Sr2InGa3 (Cm)
functional: r²SCAN
absorption cross section per unit volume of a small sphere in water from 400 to 700 nm: 10 μm²/μm³
absorption cross section per unit volume of a small sphere in water from 700 to 1350 nm: 3.6 μm²/μm³

HfZn<sub>4</sub>Zr<sub>5</sub> (P4/mmm, no. 123)
functional: r²SCAN
absorption cross section per unit volume of a small sphere in water from 400 to 700 nm: 13 μm²/μm³
absorption cross section per unit volume of a small sphere in water from 700 to 1350 nm: 5.3 μm²/μm³

CuLa<sub>2</sub>PtSi<sub>4</sub> (Amm2, no. 38)
functional: r²SCAN
absorption cross section per unit volume of a small sphere in water from 400 to 700 nm: 16 μm²/μm³
absorption cross section per unit volume of a small sphere in water from 700 to 1350 nm: 5.3 μm²/μm³

EuGdMg<sub>2</sub> (P4/mmm, no. 123)
functional: r²SCAN
absorption cross section per unit volume of a small sphere in water from 400 to 700 nm: 22 μm²/μm³
absorption cross section per unit volume of a small sphere in water from 700 to 1350 nm: 7.8 μm²/μm³